Q: What does r²SCAN+rVV10 give for rhombohedral K4Sc3UTe8 (space group No. 166)?
A: The depth of the other spin channel's band edge below the valence band maximum is 1.11 eV and the opposite-spin conduction band edge above the CBM is 0.08 eV.

Q: What does r²SCAN+U give for tetragonal KCeCu2F8 (space group No. 97)?
A: The depth of the other spin channel's band edge below the valence band maximum is 2.12 eV and the opposite-spin conduction band edge above the CBM is 2.47 eV.

Task: estimate the r²SCAN result for cubic ZnRh5S8 (space group No. 216).
Answer: depth of the other spin channel's band edge below the valence band maximum 0.18 eV and opposite-spin conduction band edge above the CBM 0.74 eV

Task: estimate the r²SCAN result for cubic Fr2RbYbF6 (space group No. 225).
Answer: depth of the other spin channel's band edge below the valence band maximum 0.97 eV and opposite-spin conduction band edge above the CBM 3.39 eV

Task: estimate the r²SCAN+U+rVV10 result for KYVBr6 (space group P-31c).
Answer: depth of the other spin channel's band edge below the valence band maximum 1.61 eV and opposite-spin conduction band edge above the CBM 0.08 eV

Task: estimate the r²SCAN+U+rVV10 result for triclinic TlFe2SnCl8 (space group No. 1).
Answer: depth of the other spin channel's band edge below the valence band maximum 0.57 eV and opposite-spin conduction band edge above the CBM 1.59 eV

Task: estimate the r²SCAN+U result for orthorhombic K2UBr5 (space group No. 62).
Answer: depth of the other spin channel's band edge below the valence band maximum 2.09 eV and opposite-spin conduction band edge above the CBM 0.71 eV

Q: What does r²SCAN+rVV10 give for monoclinic Rb3Ce2USe6 (space group No. 12)?
A: The depth of the other spin channel's band edge below the valence band maximum is 2.11 eV and the opposite-spin conduction band edge above the CBM is 0.25 eV.

Q: What does r²SCAN+U give for monoclinic PuTiO3Cl (space group No. 12)?
A: The depth of the other spin channel's band edge below the valence band maximum is 2.63 eV and the opposite-spin conduction band edge above the CBM is 0.08 eV.

Task: estimate the r²SCAN+U result for rhombohedral Na3NpCl6 (space group No. 148).
Answer: depth of the other spin channel's band edge below the valence band maximum 2.30 eV and opposite-spin conduction band edge above the CBM 0.80 eV

Task: estimate the r²SCAN+U result for trigonal KPuTiO6 (space group No. 163).
Answer: depth of the other spin channel's band edge below the valence band maximum 0.11 eV and opposite-spin conduction band edge above the CBM 0.22 eV

Q: What does r²SCAN+U give for monoclinic CaLaCoFeO6 (space group No. 7)?
A: The depth of the other spin channel's band edge below the valence band maximum is 0.55 eV and the opposite-spin conduction band edge above the CBM is 0.47 eV.

Q: What does r²SCAN give for orthorhombic K2LaCdF8 (space group No. 47)?
A: The depth of the other spin channel's band edge below the valence band maximum is 0.00 eV and the opposite-spin conduction band edge above the CBM is 5.26 eV.

Task: estimate the r²SCAN+U result for CaMn(SeO4)2 (space group R-3).
Answer: depth of the other spin channel's band edge below the valence band maximum 1.48 eV and opposite-spin conduction band edge above the CBM 0.24 eV

Q: What does r²SCAN+U give for monoclinic V9O22 (space group No. 4)?
A: The depth of the other spin channel's band edge below the valence band maximum is 1.42 eV and the opposite-spin conduction band edge above the CBM is 0.05 eV.

Task: estimate the r²SCAN+U result for trigonal RbMnGaF6 (space group No. 149).
Answer: depth of the other spin channel's band edge below the valence band maximum 2.95 eV and opposite-spin conduction band edge above the CBM 0.25 eV

Q: What does r²SCAN+U give for orthorhombic MnVSbO6 (space group No. 60)?
A: The depth of the other spin channel's band edge below the valence band maximum is 1.69 eV and the opposite-spin conduction band edge above the CBM is 0.45 eV.

Q: What does r²SCAN+U give for triclinic Ba2MgMo4(P2O7)4 (space group No. 1)?
A: The depth of the other spin channel's band edge below the valence band maximum is 0.27 eV and the opposite-spin conduction band edge above the CBM is 0.16 eV.

Q: What does r²SCAN+rVV10 give for monoclinic Cs2La2PaSe6 (space group No. 12)?
A: The depth of the other spin channel's band edge below the valence band maximum is 1.82 eV and the opposite-spin conduction band edge above the CBM is 0.08 eV.

Task: estimate the r²SCAN+U+rVV10 result for monoclinic CrCl3·6H2O (space group No. 15).
Answer: depth of the other spin channel's band edge below the valence band maximum 0.56 eV and opposite-spin conduction band edge above the CBM 0.85 eV

Q: What does r²SCAN+U give for monoclinic K2LiPuBr6 (space group No. 14)?
A: The depth of the other spin channel's band edge below the valence band maximum is 1.09 eV and the opposite-spin conduction band edge above the CBM is 1.71 eV.

Q: What does r²SCAN+U give for monoclinic MgMn3(P2O7)2 (space group No. 14)?
A: The depth of the other spin channel's band edge below the valence band maximum is 0.29 eV and the opposite-spin conduction band edge above the CBM is 0.18 eV.

Q: What does r²SCAN+rVV10 give for rhombohedral Rb4Sc3UTe8 (space group No. 166)?
A: The depth of the other spin channel's band edge below the valence band maximum is 1.14 eV and the opposite-spin conduction band edge above the CBM is 0.08 eV.

Q: What does r²SCAN+U give for rhombohedral Y3CrO6 (space group No. 148)?
A: The depth of the other spin channel's band edge below the valence band maximum is 1.14 eV and the opposite-spin conduction band edge above the CBM is 0.55 eV.

Q: What does r²SCAN+U give for triclinic La3Mo2O10 (space group No. 1)?
A: The depth of the other spin channel's band edge below the valence band maximum is 1.89 eV and the opposite-spin conduction band edge above the CBM is 0.04 eV.

Task: estimate the r²SCAN result for monoclinic AcPaMoO6 (space group No. 7).
Answer: depth of the other spin channel's band edge below the valence band maximum 2.23 eV and opposite-spin conduction band edge above the CBM 0.50 eV

Q: What does r²SCAN+U give for tetragonal Cs2KNiF6 (space group No. 139)?
A: The depth of the other spin channel's band edge below the valence band maximum is 0.81 eV and the opposite-spin conduction band edge above the CBM is 1.43 eV.

Task: estimate the r²SCAN+U result for trigonal NaCoGaF6 (space group No. 163).
Answer: depth of the other spin channel's band edge below the valence band maximum 0.88 eV and opposite-spin conduction band edge above the CBM 0.45 eV

Q: What does r²SCAN+U+rVV10 give for tetragonal Cs3VBr7 (space group No. 127)?
A: The depth of the other spin channel's band edge below the valence band maximum is 0.02 eV and the opposite-spin conduction band edge above the CBM is 1.07 eV.

Q: What does r²SCAN give for triclinic Sr6V9O2S22 (space group No. 2)?
A: The depth of the other spin channel's band edge below the valence band maximum is 0.27 eV and the opposite-spin conduction band edge above the CBM is 0.41 eV.

Task: estimate the r²SCAN+U result for monoclinic Rb2NaPuCl6 (space group No. 14).
Answer: depth of the other spin channel's band edge below the valence band maximum 1.93 eV and opposite-spin conduction band edge above the CBM 1.68 eV

Q: What does r²SCAN+rVV10 give for triclinic CsPa2Br8 (space group No. 2)?
A: The depth of the other spin channel's band edge below the valence band maximum is 2.42 eV and the opposite-spin conduction band edge above the CBM is 0.76 eV.